1. Cu2BaSiP3 in P4_2/mmc: r²SCAN volumetric mass density 4.72 g cm⁻³, energy of cohesion 4.07 eV atom⁻¹, D(E_F) 0.25 per eV per atom
2. VAlBe2O6 in P-1: r²SCAN+U volumetric mass density 3.78 g cm⁻³, energy above the convex hull of competing phases 92 meV per atom
3. ThBiEuO5 in P4/nmm: r²SCAN+rVV10 volumetric mass density 9.06 g cm⁻³, energy of cohesion 6.20 eV atom⁻¹, D(E_F) 0.07 per eV per atom
4. AlCoNaH5 in P4/nmm: r²SCAN volumetric mass density 2.97 g cm⁻³, energy of cohesion 2.82 eV atom⁻¹
5. NiTlCs2O4 in Aem2: r²SCAN+U volumetric mass density 5.83 g cm⁻³, energy above the convex hull of competing phases 60 meV per atom
6. pyrite-type MnSe2 in Pa-3: r²SCAN+rVV10 volumetric mass density 5.48 g cm⁻³, energy above the convex hull of competing phases 50 meV per atom, energy of cohesion 3.59 eV atom⁻¹
7. As2SeS2 in P21/c: r²SCAN+rVV10 volumetric mass density 4.00 g cm⁻³, energy above the convex hull of competing phases -8 meV per atom, energy of cohesion 3.17 eV atom⁻¹
8. Al3ScC3 in R3m: r²SCAN+rVV10 volumetric mass density 3.31 g cm⁻³, energy above the convex hull of competing phases 27 meV per atom, energy of cohesion 5.99 eV atom⁻¹
9. Os2NbTi in Fm-3m: GGA-PBE volumetric mass density 13.94 g cm⁻³, energy above the convex hull of competing phases 45 meV per atom, energy of cohesion 7.69 eV atom⁻¹, D(E_F) 0.83 per eV per atom
10. NiRu2B2 in P4/mbm: r²SCAN volumetric mass density 9.74 g cm⁻³, energy above the convex hull of competing phases 81 meV per atom, energy of cohesion 6.15 eV atom⁻¹, D(E_F) 0.61 per eV per atom
11. K5Co2F12 in C2/m: r²SCAN+U volumetric mass density 2.91 g cm⁻³, energy above the convex hull of competing phases 18 meV per atom
12. AlCuPd6 in P4/mmm: r²SCAN volumetric mass density 10.55 g cm⁻³, energy of cohesion 4.35 eV atom⁻¹, D(E_F) 0.642 per eV per atom
13. U2Ni3Be in P63/mmc: r²SCAN volumetric mass density 13.15 g cm⁻³, energy above the convex hull of competing phases 85 meV per atom, energy of cohesion 5.05 eV atom⁻¹, D(E_F) 0.64 per eV per atom
14. K5IO6 in C2/m: r²SCAN volumetric mass density 3.36 g cm⁻³, energy above the convex hull of competing phases -101 meV per atom, energy of cohesion 3.25 eV atom⁻¹
15. CoNa2F6 in P4_2/mnm: r²SCAN+U volumetric mass density 3.16 g cm⁻³, energy above the convex hull of competing phases -61 meV per atom
16. KMgHg6 in P4/mmm: r²SCAN volumetric mass density 9.48 g cm⁻³, energy above the convex hull of competing phases 62 meV per atom, energy of cohesion 0.81 eV atom⁻¹, D(E_F) 0.41 per eV per atom
17. AlCs2F5 in P-6m2: r²SCAN volumetric mass density 3.85 g cm⁻³, energy above the convex hull of competing phases 57 meV per atom, energy of cohesion 4.62 eV atom⁻¹
18. Gd(OH)3·H2O in Pmn2_1: r²SCAN+rVV10 volumetric mass density 4.72 g cm⁻³, energy above the convex hull of competing phases 12 meV per atom, energy of cohesion 4.52 eV atom⁻¹
19. Ta6Mn3O11 in P-3m1: r²SCAN+U volumetric mass density 9.67 g cm⁻³, energy above the convex hull of competing phases 24 meV per atom
20. PdSrO3 in Pm-3m, NSP calculation: r²SCAN volumetric mass density 6.43 g cm⁻³, energy of cohesion 4.35 eV atom⁻¹, D(E_F) 1.06 per eV per atom
21. Sr2Pt3O8 in R-3m: GGA-PBE volumetric mass density 7.73 g cm⁻³, energy above the convex hull of competing phases -63 meV per atom, energy of cohesion 4.78 eV atom⁻¹
22. Sn3TlSrCs3 in C2/m: r²SCAN volumetric mass density 4.62 g cm⁻³, energy above the convex hull of competing phases 42 meV per atom, energy of cohesion 2.38 eV atom⁻¹
23. Ag2RbBr3 in Cmc2_1: r²SCAN+rVV10 volumetric mass density 4.92 g cm⁻³, energy above the convex hull of competing phases 38 meV per atom, energy of cohesion 2.86 eV atom⁻¹
24. Ca2EuSbN in P4/mmm: r²SCAN volumetric mass density 5.15 g cm⁻³, energy above the convex hull of competing phases 21 meV per atom, energy of cohesion 3.99 eV atom⁻¹, D(E_F) 0.39 per eV per atom